formula & case & theory & remark & result \\
\hline
isolated neutral Ca–Sr atom pair & lowest state found, referenced to the free atoms & scalar-relativistic PBE0 & not checked against measurements & pair potential V(r) at r = 0.6 Å 794.3 eV; pair potential V(r) at r = 0.7 Å 499.3 eV; pair potential V(r) at r = 0.8 Å 323.5 eV; pair potential V(r) at r = 0.9 Å 212.2 eV; pair potential V(r) at r = 1 Å 141.3 eV; pair potential V(r) at r = 1.1 Å 97.30 eV \\
isolated neutral Ti–La atom pair & lowest state found, referenced to the free atoms & scalar-relativistic ωB97M-V & not checked against measurements & pair potential V(r) at r = 0.3 Å 7830.8 eV; pair potential V(r) at r = 0.35 Å 5289.1 eV; pair potential V(r) at r = 0.4 Å 3731.8 eV; pair potential V(r) at r = 0.45 Å 2706.0 eV; pair potential V(r) at r = 0.5 Å 1962.0 eV; pair potential V(r) at r = 0.6 Å 1062.3 eV \\
an isolated pair of neutral Mg and Fe atoms & lowest electronic state found, relative to the separate atoms & scalar-relativistic ωB97M-V & not checked against measurements & pair potential V(r) at r = 1 Å 57.09 eV; pair potential V(r) at r = 1.1 Å 36.46 eV; pair potential V(r) at r = 1.2 Å 23.92 eV; pair potential V(r) at r = 1.3 Å 16.16 eV; pair potential V(r) at r = 1.4 Å 11.26 eV; pair potential V(r) at r = 1.5 Å 8.001 eV \\
isolated neutral Tc–W atom pair & lowest state found, referenced to the free atoms & scalar-relativistic ωB97M-V & not checked against measurements; lacks spin-orbit coupling, which matters here & pair potential V(r) at r = 1.8 Å -1.765 eV; pair potential V(r) at r = 2 Å -2.941 eV \\
isolated neutral Xe–Ba atom pair & lowest state found, referenced to the free atoms & scalar-relativistic MP2 & not checked against measurements & pair potential V(r) at r = 1.5 Å 72.79 eV; pair potential V(r) at r = 1.6 Å 54.31 eV; pair potential V(r) at r = 1.8 Å 29.15 eV; pair potential V(r) at r = 2 Å 15.77 eV; pair potential V(r) at r = 2.2 Å 8.589 eV; pair potential V(r) at r = 2.4 Å 4.680 eV \\
isolated neutral Ar–As atom pair & lowest state found, referenced to the free atoms & scalar-relativistic LDA & not checked against measurements & pair potential V(r) at r = 1.8 Å 4.179 eV; pair potential V(r) at r = 2 Å 2.171 eV; pair potential V(r) at r = 2.2 Å 1.389 eV; pair potential V(r) at r = 2.4 Å 0.945 eV; pair potential V(r) at r = 2.6 Å 0.433 eV; pair potential V(r) at r = 2.8 Å 0.168 eV \\
isolated neutral Be–K atom pair & lowest state found, referenced to the free atoms & scalar-relativistic Hartree-Fock & not checked against measurements & pair potential V(r) at r = 0.7 Å 105.2 eV; pair potential V(r) at r = 0.8 Å 71.53 eV; pair potential V(r) at r = 0.9 Å 48.20 eV; pair potential V(r) at r = 1 Å 32.67 eV; pair potential V(r) at r = 1.1 Å 22.42 eV; pair potential V(r) at r = 1.2 Å 15.73 eV \\
an isolated pair of neutral Y and Lu atoms & lowest electronic state found, relative to the separate atoms & scalar-relativistic CCSD(T) & not checked against measurements & pair potential V(r) at r = 1 Å 218.4 eV; pair potential V(r) at r = 1.1 Å 139.3 eV; pair potential V(r) at r = 1.2 Å 91.13 eV; pair potential V(r) at r = 1.3 Å 60.02 eV; pair potential V(r) at r = 1.4 Å 39.91 eV; pair potential V(r) at r = 1.5 Å 26.69 eV \\
isolated neutral Ru–Hg atom pair & lowest state found, referenced to the free atoms & scalar-relativistic ωB97M-V & not checked against measurements & pair potential V(r) at r = 1.5 Å 33.82 eV; pair potential V(r) at r = 1.6 Å 22.52 eV; pair potential V(r) at r = 1.8 Å 9.655 eV; pair potential V(r) at r = 2 Å 3.638 eV; pair potential V(r) at r = 2.2 Å 1.112 eV; pair potential V(r) at r = 2.4 Å 0.187 eV \\
isolated neutral H–Cd atom pair & lowest state found, referenced to the free atoms & scalar-relativistic r²SCAN & not checked against measurements & pair potential V(r) at r = 0.25 Å 633.2 eV; pair potential V(r) at r = 0.3 Å 431.8 eV; pair potential V(r) at r = 0.35 Å 300.5 eV; pair potential V(r) at r = 0.4 Å 212.1 eV; pair potential V(r) at r = 0.45 Å 152.1 eV; pair potential V(r) at r = 0.5 Å 110.8 eV \\
an isolated pair of neutral Sb and Xe atoms & lowest electronic state found, relative to the separate atoms & scalar-relativistic r²SCAN & not checked against measurements & pair potential V(r) at r = 2.4 Å 2.767 eV; pair potential V(r) at r = 2.6 Å 1.809 eV; pair potential V(r) at r = 2.8 Å 1.295 eV; pair potential V(r) at r = 3 Å 0.723 eV; pair potential V(r) at r = 3.25 Å 0.338 eV; pair potential V(r) at r = 3.5 Å 0.149 eV \\
isolated neutral In–La atom pair & lowest state found, referenced to the free atoms & scalar-relativistic PBE0 & not checked against measurements & pair potential V(r) at r = 0.8 Å 742.9 eV; pair potential V(r) at r = 0.9 Å 467.6 eV; pair potential V(r) at r = 1 Å 296.4 eV; pair potential V(r) at r = 1.1 Å 192.1 eV; pair potential V(r) at r = 1.2 Å 128.4 eV; pair potential V(r) at r = 1.3 Å 88.02 eV \\